First-principles data

compound & space group & system & measured & functional & result \\
\hline
BaPtCdGa2 & I-4m2 & - & - & HSE06 & calculated bandgap energy 0.00 eV \\
Li2BaSiO4 & I-42m, No. 121 & in the Li2BaGeO4 lattice & - & HSE06 & calculated bandgap energy 6.17 eV \\
Ti2Cd & P63/mmc & - & - & r2SCAN+SOC & magnetization M 0.71 μ_B/atom \\
Cu2ZnSiO2Se2 & Fmm2, No. 42 & at 8 gigapascals & - & r2SCAN & average DOS within approximately ±0.2 eV of the Fermi level 0.079 states/eV per atom \\
MgPb3S4 & C2/m & - & - & HSE06 & smallest first-neighbour distance of magnesium 2.640 Å; maximum first-shell bond length around magnesium 2.729 Å \\
WNi2Si2 & I4/mmm & on the lattice of NbNi2Si2 & - & r2SCAN & average nearest-neighbour interatomic distance 2.343 Å; W-site bond length averaged over the 16 nearest neighbours 2.923 Å \\
Hf3Ru4Zn & R-3m, No. 166 & - & - & r2SCAN & formation energy from the elements -0.66 eV/atom \\
Sc3YN2 & P63/mmc, No. 194 & - & - & MVS & average DOS within approximately ±0.4 eV of the Fermi level 0.702 states/eV per atom \\
In2Ga2AlSb5 & C2221, No. 20 & (001) biaxial strain, ε = +0.5% & - & PET-OMat-S (machine-learned potential) & average volume per atom 32.7 Å3/atom \\
AlN & - & shear strain of +3.38% between the [11-20] and [1-100] directions & unstrained AlN (adamantine, P63mc): band gap 6.2 eV (300 K) & GLLB-SC & calculated direct gap Eg,dir 6.537 eV \\
Cu9AuSn2 & P4/mmm, No. 123 & in the Pd9AuSn2 lattice & - & PBEsol & calculated bandgap energy 0.00 eV \\
NaTi2Cl6 & P-31m, No. 162 & - & - & SevenNet-0 (machine-learned potential) & bulk modulus B 17 GPa \\